- MnMo₇ in P4/mmm, +1.6% biaxial strain in the (100) plane: v2-sregTM (remark: doubtful: the run may have ended in a false, metastable or unconverged electronic or spin state) magnetization M 0.23 μB per atom